r²SCAN predicts that Sc2Pt5Ga (Cmmm) has an E_f of -1.12 eV/atom.

HSE gives ScV3O9 (P21/m) (no spin) an E_f of -2.50 eV/atom.

r²SCAN+rVV10 predicts that LiZnCl3 (C2/m) has an E_f of -1.66 eV/atom.

HSE gives ZnAlSbTe (Pmn21) an E_f of -0.44 eV/atom.

HSE06+D3 predicts that Pb24O23Te (Amm2) has an E_f of -0.98 eV/atom.

r²SCAN predicts that SrMnSi2 (Cmcm) has an E_f of -0.41 eV/atom.

r²SCAN gives Hf2Ti3N4 (P-3m1) an E_f of -1.75 eV/atom.

r²SCAN+rVV10 gives TlAgTiTe3 (P21/m) an E_f of -0.53 eV/atom.